First-principles data

A phosphorus dopant on a nitrogen site in aluminium nitride (spin-1/2 defect with q = +1, phonon-electron scattering omitted, mean over crystal directions) was studied in PBEsol (partly with r2SCAN force constants) + T-matrix and Boltzmann transport (remark: the same calculation in r2SCAN missed its lab check on dopants that give free carriers; the defect's scattering is probably a little low; leaves out scattering by the defect's spin or reorientation; sensitive to a small gap between the defect's levels), where its κL at room temperature with 1 × 10¹⁷ defects/cm³ equals 311 W/mK, its phonon thermal conductivity at room temperature and a defect density of 1 × 10¹⁸ cm⁻³ equals 296 W/mK, its lattice thermal conductivity at room temperature for a defect concentration of 1 × 10¹⁹ cm⁻³ equals 220 W/mK, its kph (300 K, defect conc. 1e20 cm⁻³) equals 92.8 W/mK and its phononic thermal conductivity at room temperature with 1 × 10²¹ defects per cubic centimetre equals 25.1 W/mK.

Within PBEsol (partly with r2SCAN force constants) + T-matrix and Boltzmann transport, a sodium dopant on a zinc site in zinc monoxide (direction-averaged, q = -1, n_def = 1e20 cm⁻³, carrier-phonon scattering not included) (remark: the same calculation in r2SCAN missed its lab check on dopants that give free carriers) is found to have a κ_lat at room temperature with the defects modeled as pure mass disorder of 42.4 W/mK.

Iron at an interstitial site in carbon (space group Fd-3m, No. 227) (defects of charge -2, ignoring scattering from mobile carriers) was studied in PBEsol (partly with r2SCAN force constants) + T-matrix and Boltzmann transport (remark: the same calculation in r2SCAN missed its lab check on dopants that give free carriers; from a small supercell, whose images affect the defect strongly), where its κL at room temperature with 1 × 10¹⁷ defects/cm³ equals 2280 W/mK, its phonon thermal conductivity at room temperature and a defect density of 1 × 10¹⁸ cm⁻³ equals 2050 W/mK, its lattice thermal conductivity at room temperature for a defect concentration of 1 × 10¹⁹ cm⁻³ equals 1210 W/mK and its kph (300 K, defect conc. 1e20 cm⁻³) equals 414 W/mK.

A phosphorus dopant on a gallium site in IGZO (space group R3m, No. 160) (ordered model, q = +2, n_def = 1×10²⁰ cm⁻³, without phonon-carrier scattering) was studied in HSE06 (partly with r2SCAN force constants) + T-matrix and Boltzmann transport (remark: the same calculation in r2SCAN missed its lab check on dopants that give free carriers; the defect's scattering is probably a little low; the real, disordered material conducts heat much less well), where its in-plane (⊥ c) lattice thermal conductivity at room temperature equals 23.1 W/mK and its lattice contribution to the thermal conductivity in the c direction at room temperature equals 17.7 W/mK.

A zinc dopant on a carbon site in 4H-carborundum (space group P63mc, No. 186) (polytype 4H, C h-site, defect charge +1, spin 2S = 3, no carrier-phonon scattering, N_def = 1×10²⁰ cm⁻³) was studied in HSE06 (partly with r2SCAN force constants) + T-matrix and Boltzmann transport (remark: the same calculation in r2SCAN missed its lab check on dopants that give free carriers; the defect's scattering is probably a little low; leaves out scattering by the defect's spin or reorientation; from a small supercell, whose images affect the defect strongly), where its in-plane (⊥ c) lattice thermal conductivity at room temperature equals 182 W/mK and its lattice contribution to the thermal conductivity in the c direction at room temperature equals 160 W/mK.

Within r2SCAN + T-matrix and Boltzmann transport, a gallium dopant on a zirconium site in baddeleyite (zirconium(IV) oxide) (direction-averaged, q = -1, n_def = 1e20 cm⁻³, carrier-phonon scattering not included) (remark: this method missed its lab check on dopants that give free carriers; the host's anharmonic force constants fit less well than usual) is found to have a κ_lat at room temperature with the defects modeled as pure mass disorder of 10.7 W/mK.

Within PBEsol (partly with r2SCAN force constants) + T-matrix and Boltzmann transport, nickel at an interstitial site in elemental silicon (charge q = 0, n_def = 1×10²⁰ cm⁻³) (remark: the same calculation in r2SCAN missed its lab check; rough, as an atom is too loosely held to be harmonic) is found to have a κL (300 K, boundary MFP 20 nm) of 11.9 W/mK, a κL (300 K, boundary MFP 100 nm) of 21.6 W/mK and a κL (300 K, boundary MFP 1000 nm) of 32.9 W/mK.

Within HSE06 (partly with r2SCAN force constants) + T-matrix and Boltzmann transport, V_In in bixbyite diindium trioxide (In site with S6 symmetry, charge state -3, free-carrier scattering neglected) (remark: the same calculation in r2SCAN missed its lab check on dopants that give free carriers; the defect's scattering is probably a little low; a lower structure may have been missed; this charge state may not be the stable one) is found to have a κL at room temperature with 1 × 10¹⁷ defects/cm³ of 12.7 W/mK, a phonon thermal conductivity at room temperature and a defect density of 1 × 10¹⁸ cm⁻³ of 12.7 W/mK, a lattice thermal conductivity at room temperature for a defect concentration of 1 × 10¹⁹ cm⁻³ of 12.1 W/mK and a kph (300 K, defect conc. 1e20 cm⁻³) of 9.11 W/mK.

A zinc dopant on a gallium site in gallium monophosphide (charge state -1, free-carrier scattering neglected, defect concentration 1 × 10²⁰ cm⁻³) was studied in r2SCAN + T-matrix and Boltzmann transport (remark: this method missed its lab check on dopants that give free carriers), where its κ_lat at room temperature with the defects modeled as pure mass disorder equals 103 W/mK.

Within HSE06 (partly with r2SCAN force constants) + T-matrix and Boltzmann transport, calcium at a substitutional site in germanium (charge state -2, Ca relaxed off-center, resembling an interstitial–vacancy pair, free-carrier scattering neglected) (remark: the same calculation in r2SCAN missed its lab check on dopants that give free carriers; from a small supercell, whose images affect the defect strongly) is found to have a κL at room temperature with 1 × 10¹⁷ defects/cm³ of 66.2 W/mK, a phonon thermal conductivity at room temperature and a defect density of 1 × 10¹⁸ cm⁻³ of 64.0 W/mK, a lattice thermal conductivity at room temperature for a defect concentration of 1 × 10¹⁹ cm⁻³ of 51.8 W/mK and a kph (300 K, defect conc. 1e20 cm⁻³) of 26.1 W/mK.

Hydrogen at an interstitial site in zinc-blende boron nitride (charge state +1, free-carrier scattering neglected, defect concentration 1 × 10²⁰ cm⁻³) was studied in PBEsol (partly with r2SCAN force constants) + T-matrix and Boltzmann transport (remark: the same calculation in r2SCAN missed its lab check on dopants that give free carriers; the defect's scattering is probably a little low; from a small supercell, whose images affect the defect strongly; rough, as an atom is too loosely held to be harmonic), where its lattice thermal conductivity κL at room temperature with the defect modeled as a massless force-constant perturbation equals 496 W/mK.

A vacancy on Si's site in beta-Si3N4 (space group P63/m) (charge -4, no free-carrier scattering, averaged over directions) was studied in r2SCAN + T-matrix and Boltzmann transport (remark: this method missed its lab check on dopants that give free carriers; the defect's scattering is probably a little low; this method makes the pure crystal's conductivity far too high; a lower structure may have been missed; this charge state may not be the stable one), where its κL at room temperature with 1 × 10¹⁷ defects/cm³ equals 204 W/mK, its phonon thermal conductivity at room temperature and a defect density of 1 × 10¹⁸ cm⁻³ equals 199 W/mK, its lattice thermal conductivity at room temperature for a defect concentration of 1 × 10¹⁹ cm⁻³ equals 164 W/mK, its kph (300 K, defect conc. 1e20 cm⁻³) equals 84.0 W/mK and its phononic thermal conductivity at room temperature with 1 × 10²¹ defects per cubic centimetre equals 31.6 W/mK.

Within HSE06 (partly with r2SCAN force constants) + T-matrix and Boltzmann transport, a gold dopant on an indium site in indium monophosphide (charge state -2, free-carrier scattering neglected, defect concentration 1 × 10²⁰ cm⁻³) (remark: the same calculation in r2SCAN missed its lab check on dopants that give free carriers; the defect's scattering is probably a little low) is found to have a κL (300 K, boundary MFP 20 nm) of 3.68 W/mK, a κL (300 K, boundary MFP 100 nm) of 7.80 W/mK and a κL (300 K, boundary MFP 1000 nm) of 14.3 W/mK.

Br on O's site in MgO (space group Fm-3m) (charge +1, no free-carrier scattering) was studied in PBEsol (partly with r2SCAN force constants) + T-matrix and Boltzmann transport (remark: the same calculation in r2SCAN missed its lab check on dopants that give free carriers; the defect's scattering is probably a little low), where its κL at room temperature with 1 × 10¹⁷ defects/cm³ equals 54.2 W/mK, its phonon thermal conductivity at room temperature and a defect density of 1 × 10¹⁸ cm⁻³ equals 53.9 W/mK, its lattice thermal conductivity at room temperature for a defect concentration of 1 × 10¹⁹ cm⁻³ equals 51.0 W/mK, its kph (300 K, defect conc. 1e20 cm⁻³) equals 37.6 W/mK and its phononic thermal conductivity at room temperature with 1 × 10²¹ defects per cubic centimetre equals 17.7 W/mK.

Rh on Ga's site in wurtzite GaN (space group P63mc) (charge +2, no free-carrier scattering, averaged over directions) was studied in PBEsol (partly with r2SCAN force constants) + T-matrix and Boltzmann transport (remark: the same calculation in r2SCAN missed its lab check on dopants that give free carriers; the defect's scattering is probably a little low; from a small supercell, whose images affect the defect strongly), where its κL at room temperature with 1 × 10¹⁷ defects/cm³ equals 224 W/mK, its phonon thermal conductivity at room temperature and a defect density of 1 × 10¹⁸ cm⁻³ equals 221 W/mK, its lattice thermal conductivity at room temperature for a defect concentration of 1 × 10¹⁹ cm⁻³ equals 197 W/mK, its kph (300 K, defect conc. 1e20 cm⁻³) equals 122 W/mK and its phononic thermal conductivity at room temperature with 1 × 10²¹ defects per cubic centimetre equals 55.6 W/mK.

A magnesium dopant on a germanium site in zinc-blende GeSi (ordered approximant, net defect charge -2 e, e-ph scattering omitted) was studied in r2SCAN + T-matrix and Boltzmann transport (remark: this method missed its lab check on dopants that give free carriers; the change in the bonds probably reaches beyond the atoms calculated; the real, disordered material conducts heat much less well), where its κL at room temperature with 1 × 10¹⁷ defects/cm³ equals 127 W/mK, its phonon thermal conductivity at room temperature and a defect density of 1 × 10¹⁸ cm⁻³ equals 124 W/mK, its lattice thermal conductivity at room temperature for a defect concentration of 1 × 10¹⁹ cm⁻³ equals 103 W/mK, its kph (300 K, defect conc. 1e20 cm⁻³) equals 52.0 W/mK and its phononic thermal conductivity at room temperature with 1 × 10²¹ defects per cubic centimetre equals 18.0 W/mK.

Within r2SCAN + T-matrix and Boltzmann transport, phosphorus at an interstitial site in alpha-aluminum(III) oxide (space group R-3c, No. 167) (direction-averaged, q = +3, n_def = 1e20 cm⁻³, carrier-phonon scattering not included) (remark: this method missed its lab check on dopants that give free carriers; the defect's scattering is probably a little low) is found to have a lattice thermal conductivity κL at room temperature with the defect modeled as a massless force-constant perturbation of 27.7 W/mK.

A germanium dopant on a boron site in zinc-blende boron monophosphide (charge state +1, free-carrier scattering neglected, defect concentration 1 × 10²⁰ cm⁻³) was studied in r2SCAN + T-matrix and Boltzmann transport (remark: this method missed its lab check on dopants that give free carriers), where its κ_lat at room temperature with the defects modeled as pure mass disorder equals 171 W/mK and its lattice thermal conductivity κL at room temperature including only the force-constant perturbation of the defect equals 348 W/mK.

Within PBEsol (partly with r2SCAN force constants) + T-matrix and Boltzmann transport, nickel at an interstitial site in baddeleyite-type hafnium(IV) oxide (q = +2, without scattering by free carriers, defect density 1e20 cm^-3, a < b < c setting) (remark: the same calculation in r2SCAN missed its lab check on dopants that give free carriers; the defect's scattering is probably a little low; the host's anharmonic force constants fit less well than usual) is found to have an a-axis phonon thermal conductivity at room temperature of 11.3 W/mK, a lattice thermal conductivity along the b axis at room temperature of 12.9 W/mK and a lattice thermal conductivity perpendicular to the ab plane at room temperature of 9.75 W/mK.

Within PBEsol (partly with r2SCAN force constants) + T-matrix and Boltzmann transport, interstitial Li in wurtzite BeO (space group P63mc) (charge +1, no free-carrier scattering, averaged over directions) (remark: the same calculation in r2SCAN missed its lab check on dopants that give free carriers; the defect's scattering is probably a little low) is found to have a κL at room temperature with 1 × 10¹⁷ defects/cm³ of 371 W/mK, a phonon thermal conductivity at room temperature and a defect density of 1 × 10¹⁸ cm⁻³ of 368 W/mK, a lattice thermal conductivity at room temperature for a defect concentration of 1 × 10¹⁹ cm⁻³ of 347 W/mK, a kph (300 K, defect conc. 1e20 cm⁻³) of 252 W/mK and a phononic thermal conductivity at room temperature with 1 × 10²¹ defects per cubic centimetre of 133 W/mK.

An oxygen dopant on an arsenic site in aluminium arsenide (charge state -1, off-center O, free-carrier scattering neglected, defect concentration 1×10²⁰ cm⁻³) was studied in r2SCAN + T-matrix and Boltzmann transport (remark: this method missed its lab check on dopants that give free carriers; the defect's scattering is probably a little low), where its lattice thermal conductivity κL at room temperature including only the force-constant perturbation of the defect equals 29.7 W/mK.

Within HSE06 (partly with r2SCAN force constants) + T-matrix and Boltzmann transport, P on Sn's site in rutile SnO2 (space group P42/mnm) (charge +1, no free-carrier scattering, averaged over directions) (remark: the same calculation in r2SCAN missed its lab check on dopants that give free carriers; the defect's scattering is probably a little low) is found to have a κL at room temperature with 1 × 10¹⁷ defects/cm³ of 47.7 W/mK, a phonon thermal conductivity at room temperature and a defect density of 1 × 10¹⁸ cm⁻³ of 47.5 W/mK, a lattice thermal conductivity at room temperature for a defect concentration of 1 × 10¹⁹ cm⁻³ of 46.0 W/mK, a kph (300 K, defect conc. 1e20 cm⁻³) of 36.3 W/mK and a phononic thermal conductivity at room temperature with 1 × 10²¹ defects per cubic centimetre of 18.0 W/mK.

Within r2SCAN + T-matrix and Boltzmann transport, N on O's site in β-Ga2O3 (space group C2/m) (threefold (two tetrahedral Ga neighbors) O site, neutral, 1 unpaired electron, 1e20 defects/cm³, axes b < c < a) (remark: this method missed its lab check; leaves out scattering by the defect's spin or reorientation) is found to have an a-axis phonon thermal conductivity at room temperature of 14.1 W/mK, a lattice thermal conductivity along the b axis at room temperature of 22.9 W/mK and a lattice thermal conductivity perpendicular to the ab plane at room temperature of 18.0 W/mK.